Computed values

Formula & Space group & Method & Result \\
\hline
tetragonal CaGd$_2$S$_2$F$_4$ & I4/mmm & r2SCAN & mean Bader charge (Ca) 1.69 e; mean Bader charge (Gd) 2.09 e; mean Bader charge (S) -1.26 e; mean Bader charge (F) -0.84 e \\
MgTiZn4 & Pmmm & r2SCAN & mean Bader charge (Mg) 1.57 e; mean Bader charge (Ti) 1.17 e; mean Bader charge (Zn) -0.68 e \\
rhombohedral Ni$_3$AgZn$_4$ & R$\bar{3}$m & r2SCAN & mean Bader charge (Ni) -0.24 e; mean Bader charge (Ag) -0.30 e; mean Bader charge (Zn) 0.25 e \\
CsTl5Bi2 & Immm & r2SCAN+rVV10 & mean Bader charge (Cs) 0.71 e; mean Bader charge (Tl) 0.03 e; mean Bader charge (Bi) -0.43 e \\